Computed values

[rev-vdW-DF2] amorphous SiO2 with 4.1 OH/nm², band of the Si-O stretch of OH bonded to Si (mixed with the motion of the slab's own bonds; the higher in wavenumber of 2 such; one mode per cell) at the reacting site before the step O-H* + SiH2I2 → O-SiH2I* + HI, 1.5 nm² per periodic cell (remark: not checked against measurements; one small patch, and a learned potential made the glass): infrared intensity per cell for polarization perpendicular to the surface = 48 km/mol
[DFT (PBEsol)] (0001)-oriented α-Al2O3 with a hydroxylated surface (15.3 bridging OH sites/nm²), band of the umbrella of CH3 bonded to Si (2 modes per cell) at the reacting site after the step O-H* + SiMe2(NMe2)2 → O-SiMe2(NMe2)* + HNMe2, 1.4 nm² per periodic cell (remark: not checked against measurements; the product may have lower forms; rough, from few k-points): sum of the two in-plane components of the infrared intensity per cell = 41 km/mol
[r2SCAN+rVV10] otherwise H-passivated Ge(001)-(2×1) surface, band of the Ge-Si stretch of SiH3 bonded to Ge (2 modes per cell) at the reacting site after the step Si2H6(g) → SiH3* + SiH3* (at the two atoms of one dimer (bare Ge and bare Ge)), 2.6 nm² per periodic cell (remark: not checked against measurements; this method's intensities are noisy on Si and Ge, and weak ones by twofold or more; the product may have lower forms): infrared intensity per cell for polarization perpendicular to the surface = 0.0 km/mol
[DFT (PBEsol)] otherwise H-terminated Si(110), band of the bend of GeH bonded to Si (one mode per cell) at the reacting site after the step GeH3* → GeH* + H2(g) (at two bonded surface atoms (Si-GeH3 and Si-H)), 1.3 nm² per periodic cell (remark: not checked against measurements; the product may have lower forms; rough, from few k-points): sum of the two in-plane components of the infrared intensity per cell = 20 km/mol
[DFT (PBEsol)] β-Si3N4(0001) with 6.0 NH2 and 6.0 NH per nm², band of the N-H stretch of weakly hydrogen-bonded NH2 bonded to Hf and Si (the lower in wavenumber of 2 such; one mode per cell) at the reacting site after the step N-HfCl3* + NH3 → N-HfCl2(NH2)* + HCl (earlier: HfCl4 binds at N-H and loses Cl as HCl), 1.5 nm² cell (remark: not checked against measurements; the product may have lower forms): infrared intensity per cell for polarization perpendicular to the surface = 40 km/mol
[rev-vdW-DF2] pristine Ru(0001) slab, band of the symmetric N-H stretch of NH2 bonded to two Ru (one mode per cell) at the reacting site after the step NH3 → NH2* + H* (NH3 dissociates at a bond to H), 1.0 nm² per periodic cell (remark: not checked against measurements; the product may have lower forms): infrared intensity per cell for polarization perpendicular to the surface = 0.9 km/mol
[r2SCAN+rVV10] HfO2(-111) (monoclinic, hydroxylated, terminal OH 2.3/nm², bridging OH 2.3/nm²), band of the skeletal bend at Hf bonded to six O (mixed with the skeletal bend at Mo bonded to five C and O; skeletal bend at Hf bonded to seven O; one mode per cell) at the reacting site after the step Mo(CO)6 → Mo(CO)5* + CO, 1.3 nm² per periodic cell (remark: not checked against measurements; the product may have lower forms; less sure, as it couples to atoms that were held): infrared intensity per cell for polarization perpendicular to the surface = 2.2 km/mol
[rev-vdW-DF2] bare Cu(111), band of the C-C stretch of CH bonded to two C (mixed with the bend of CH bonded to two C; the highest in wavenumber of 3 such; 2 modes per cell) at the reacting site after the step aniline → NHPh* + H* (aniline dissociates at a bond to H), 0.9 nm² cell (remark: not checked against measurements; the product may have lower forms): infrared intensity per cell for polarization perpendicular to the surface = 2.9 km/mol
[DFT (PBEsol)] amorphous Ta2O5 with 4.7 OH/nm², band of the torsion of OH bonded to Ta (mixed with the Ta-O stretch of OH bonded to Ta; one mode per cell), 1.3 nm² per periodic cell (remark: not checked against measurements; one small patch, and a learned potential made the glass; rough, from few k-points): sum of the two in-plane components of the infrared intensity per cell = 120 km/mol
[DFT (PBEsol)] AlN(0001), with OH on three in four of the top Al atoms and H2O on the rest, band of the O-H stretch of hydrogen-bonded OH2 bonded to Al (the 6th highest in wavenumber of 6 such; one mode per cell), 1.0 nm² cell (remark: not checked against measurements; the slab has an unscreened polarization field): infrared intensity per cell for polarization perpendicular to the surface = 2.4 km/mol